1. silicon (Si), yttrium interstitial, in its lowest form at each charge: DD-r2SCAN principal value of the isotropic elastic dipole tensor, P, for q = +3 and EF = E_VBM (positive = expansive) 17.4 eV